Within PET-OMat corrected by r2SCAN, by classical dynamics, BaErCuSe<sub>3</sub> in No. 63 (remark: an upper limit) is found to have a log tracer diffusion coefficient of Cu (or its upper limit) at 600 K in the perfect crystal of -8.26 log₁₀ of cm²/s.